First-principles data

formula; symmetry; system; functional; remark; result
Mo2TiB4; Immm; -; DFT-PBEsol; -; elastic Debye temperature 878.1 K
Cu2Rh; C2/m; -; DFT-PBEsol; -; volume 12.2 Å³/atom
MoCoF6; R-3; -; hybrid DFT (HSE06); not the ground state; lowest optical phonon at the zone centre (negative if imaginary) 59.56 cm⁻¹
PbMgF6; Fm-3m; -; DFT-PBEsol; doubtful; hole mass (harmonic mean over directions) 2.901 m_e
TaNbSi4; Cm; -; PET-MAD-S 1.6 (machine-learned potential); doubtful: the cell is unstable against strain in DFT; "shear modulus (Hill average) 48.01 GPa; Young's modulus (Hill average) 127.2 GPa; Poisson's ratio (Hill average) 0.325; longitudinal speed of sound in a polycrystal 5.302 km/s; transverse speed of sound in a polycrystal 2.701 km/s; elastic Debye temperature 355.8 K"
AuSrH3; R3m; -; DFT (LDA); doubtful: it relaxed to a cell whose proportions differ from the given one's by over 8%; volume 12.9 Å³/atom
Sn2CuAu2Ni; Immm; -; AM05; -; calculated band gap 0.00 eV
Pd3Cs2Se4; Fmmm; -; DFT (LDA); doubtful: it includes the strain energy of another functional's geometry; formation energy -0.73 eV/atom
Ba2BiTaO6; R-3; at 10 GPa; DFT-PBEsol; -; volume 14.5 Å³/atom
Zn2CdMg2Se5; Imm2; -; DFT-PBEsol; -; bulk modulus 55 GPa
β-SrCN2; -; -; HSE06+BSE; -; "binding energy of the lowest direct exciton 1.315 eV; refractive index at 589 nm with excitons 1.905"
MgCdHg2Se4; Cm; -; hybrid DFT (HSE06); -; calculated band gap 0.87 eV